DFT results

At the HSE06 on r2SCAN geometries level, an O atom (bonded to 2 Ga and 1 Zn at 1.83 to 2.00 Å) in melt-quenched amorphous InGaZnO4 (quench rate 270 K/ps) (pristine, quenched model 1) (remark: such values missed their lab check; a learned potential made the glass; the sign means little, as η is near 1) shows a quadrupole coupling C_Q of ¹⁷O of -5.85 MHz.